Computed values

wurtzite gallium nitride, beryllium–iron complex (Be_Ga–Fe_Ga), charge -1, spin 5/2, about C1 symmetry, nucleus: Ga with 4 N at 1.94 to 1.96 Å, 3.21 Å from the atom with the most spin, mean of 2 alike | DD-PBE0 on HSE06 geometries (remark: the isotropic part lacks core polarization) | A_iso(⁶⁹Ga): 6.67 MHz | anisotropic part (A∥ − a_iso)/2 of the ⁶⁹Ga hyperfine interaction: 0.91 MHz